Calculations on HfPtGe in Pnma with r2SCAN+SOC yield a computed band gap of 0.00 eV. With PBEsol, we obtain for ordered La4ScSbSe0.5S1.5 in C2/m a computed band gap of 0.00 eV. With HSE06+D3(BJ), we obtain for Sn3S3Se2Te in P3m1 ((0001) biaxial strain, ε∥ = +1.6%, ε⊥ = 0) a computed band gap of 0.00 eV. With non-SCC DFTB+LJ (tight binding), we obtain for C30H32N2O2 in P-1 (at 1 GPa) a computed band gap of 1.14 eV. With PBEsol, we obtain for WV2SiGe5 in P1 (ε = -3.6% along [010], all other strain components zero) a computed band gap of 0.00 eV. With HSE06, we obtain for Rh9CrV2 in P4/mmm a computed band gap of 0.00 eV. With HSE06, we obtain for PbGe2Se3 in P21/m (lattice parameters set to PbSn2Se3 values) a computed band gap of 0.59 eV. Calculations on PdWSi in Pnma with PBEsol yield a computed band gap of 0.00 eV. Calculations on Al3AgCo2 in P3m1 (lattice parameters set to Co2CuAl3 values) with v2-sregTM yield a computed band gap of 0.00 eV. Calculations on ordered SnTe0.25S1.75 in P3m1 (-1.5% equibiaxial strain in (0001)) with evGW0@r2SCAN yield a computed band gap of 1.63 eV. With PBEsol, we obtain for Rh2Cu3Pt3 in C222 a computed band gap of 0.00 eV. Calculations on Mn2YbGe2 in I4/mmm with PBEsol+SOC (remark: not the ground state; 4f levels left out) yield a computed band gap of 0.00 eV. Calculations on Mg3In2P4 in C2/c (at 6 GPa) with HSE06 yield a computed band gap of 1.57 eV. Calculations on ordered GaP0.4As0.2Sb0.4 in Imm2 with HSE06 yield a computed band gap of 0.96 eV. With PBEsol, we obtain for LaAg2SbTe3S in Pm (lattice parameters set to Na2LaSbTe3S values) a computed band gap of 0.45 eV. Calculations on ordered Ga0.5Al0.5S in P-6m2 with HSE06+D3 yield a computed band gap of 2.34 eV.